First-principles data

Formula, Symmetry, Theory, Result
OsW₃B₂, Fmm2, DFT-r2SCAN, atomic volume 12.0 Å³ per atom
InKIBr₃, Pm, r2SCAN+rVV10, theoretical density 3.74 g/cm3; cohesive energy 2.81 eV/atom
GaLiSi₂O₆, C2, DFT-r2SCAN, formation enthalpy -2.70 eV/atom
InRbO₂, P6₃/mmc, r2SCAN+rVV10, net magnetic moment μ 0.00 Bohr magnetons per atom
BeNa₂Te₂, Ibam, DFT-HSE06, calculated Eg (direct) 3.16 eV
Y3CuC4, Immm, DFT-PBE, net magnetic moment μ 0.00 Bohr magnetons per atom
Ti₂InNaO₆, Pmc2₁, DFT-HSE06, formation enthalpy -2.58 eV/atom
Cd₃KCsO₄, Cm, DFT-r2SCAN, electronic part of the relative permittivity (εel) 4.45; frequency of the softest optical mode at the Brillouin-zone center 53 cm-1; maximum zone-center phonon frequency with LO-TO splitting 565 cm-1; mean infrared-active phonon frequency 118 cm-1
ScKrF₃, Pm-3m, rev-vdW-DF2, theoretical density 4.17 g/cm3
TlRb₂Cl₃, P-3m1, "r2SCAN, of the electrons alone, at long wavelengths", birefringence magnitude 0.013; n 1.815
MgLa₃, Pm-3m, DFT-r2SCAN, theoretical density 5.40 g/cm3; energy above the lowest-energy combination of other phases 25 meV atom⁻¹; density of states at the Fermi energy 1.20 per eV per atom
SnInTeI, Pmn2₁, the Wannier-Mott model (on r2SCAN's masses and permittivity), Wannier exciton Bohr radius aX 50.7 Å; Wannier-Mott exciton binding energy 0.010 eV
Sr2UN3Br, P63/mmc, DFT-r2SCAN, formation enthalpy -1.67 eV/atom
Rb2O, Pnma, the Bethe-Salpeter equation (on r2SCAN's bands), Bethe-Salpeter binding energy Eb of the first singlet exciton 0.442 eV; energy of the first bright exciton relative to the lowest singlet exciton 249 meV; E(first non-dark singlet) − E(S1) 249 meV
NiSrO₂, Cmcm, r2SCAN+U+rVV10, formation enthalpy -2.01 eV/atom
CuBiBaS₃, P2₁/m, DFT-r2SCAN, atomic volume 25.3 Å³ per atom